Calculated properties

Crystal, Space group, System, Method, Remark, "ΔEB(C 1s) relative to the perfect crystal (initial state, mean of 3 atoms 2.0 Å from the defect centre) [eV]", "ΔEB(C 1s) w.r.t. perfect bulk (initial-state approx., 1 atom, 2.8 Å from defect center) [eV]", "ΔEB(C 1s) relative to the perfect crystal (initial state, mean of 2 atoms 2.9 Å from the defect centre) [eV]", "ΔEB(C 1s) w.r.t. perfect bulk (initial-state approx., 1 atom, 3.0 Å from defect center) [eV]", "ΔEB(C 1s) w.r.t. perfect bulk (initial-state approx., 1 atom, 3.5 Å from defect center) [eV]", "ΔEB(C 1s) relative to the perfect crystal (initial state, mean of 2 atoms 4.2 Å from the defect centre) [eV]"
4H-SiC, P63mc, "Ti on Si's site next to interstitial H, 4H polytype, charge -1, on the Si site with 4 C at 1.88 to 1.89 Å", DFT-r2SCAN, such values missed their lab check, -0.88, -0.48, -0.48, -0.93, -0.17, -0.48